Cs2AgAsI6 (No. 225) was studied in r²SCAN+rVV10, where its calculated bandgap equals 0.43 eV.

Within HSE, LiRa4Bi3O12 (No. 229) is found to have a calculated bandgap of 1.80 eV.

Within HSE, C10H10N4NiS4 (No. 15) is found to have a calculated bandgap of 1.76 eV.

CsRb2MnBr5 (I4/mcm) was studied in HSE, where its calculated bandgap equals 4.92 eV.

Within r²SCAN+rVV10, K3La3CeSe8 (No. 166) is found to have a calculated bandgap of 1.30 eV.

Cs4Rb3KH8 (No. 166) was studied in HSE, where its calculated bandgap equals 3.33 eV.

Within HSE, MnTeS (F-43m) is found to have a calculated bandgap of 0.37 eV.

LiTaSiO5 (No. 15) was studied in HSE, where its calculated bandgap equals 5.45 eV.

Within r²SCAN, Zr2Ru5InB2 (No. 127) is found to have a calculated bandgap of 0.00 eV.

Ti4MnIn3 (No. 123) was studied in r²SCAN, where its calculated bandgap equals 0.00 eV.

Within r²SCAN, Y4RhGa (No. 15) is found to have a calculated bandgap of 0.00 eV.

SrGaH4I (No. 12) was studied in HSE, where its calculated bandgap equals 4.61 eV.

Within HSE, Co3FeSe4 (No. 8) is found to have a calculated bandgap of 1.42 eV.

Na3ScU2S6 (No. 12) was studied in r²SCAN, where its calculated bandgap equals 0.00 eV.

RbMnCoAs2 (No. 119) was studied in r²SCAN, where its calculated bandgap equals 0.00 eV.

ScHfCo10 (No. 47) was studied in r²SCAN, where its calculated bandgap equals 0.00 eV.

Within HSE, GaHfSe (P4/nmm) is found to have a calculated bandgap of 0.00 eV.

Y4SiSeS2 (No. 10) was studied in HSE, where its calculated bandgap equals 0.00 eV.

CaSeBr (No. 12) was studied in r²SCAN+rVV10, where its calculated bandgap equals 1.15 eV.

MgMn4S8 (No. 166) was studied in HSE, where its calculated bandgap equals 0.29 eV.

Within HSE, PaNI (No. 166) is found to have a calculated bandgap of 0.75 eV.

C12H14CdCl4N2 (P21/c) was studied in r²SCAN+rVV10, where its calculated bandgap equals 3.62 eV.

Within HSE, C15H14BrMnN2O3S (P-1) is found to have a calculated bandgap of 3.66 eV.

Within HSE, Cs5HBr4 (No. 139) is found to have a calculated bandgap of 3.82 eV.

Within r²SCAN+rVV10, CsMg4Sb2As (No. 123) is found to have a calculated bandgap of 1.21 eV.

Within HSE, Ba4SnTe5 (No. 79) is found to have a calculated bandgap of 2.29 eV.

Sc6BiSb5 (C2/m) was studied in HSE, where its calculated bandgap equals 0.00 eV.

ZrPd4Al3 (No. 166) was studied in r²SCAN, where its calculated bandgap equals 0.00 eV.

BaAgCoF6 (No. 1) was studied in HSE, where its calculated bandgap equals 3.35 eV.

Cs3Ag3Bi2 (R-3m) was studied in HSE, where its calculated bandgap equals 1.58 eV.

Within HSE, CoBO3 (No. 167) is found to have a calculated bandgap of 3.25 eV.

ZrTiGe2Sb2 (No. 99) was studied in r²SCAN, where its calculated bandgap equals 0.00 eV.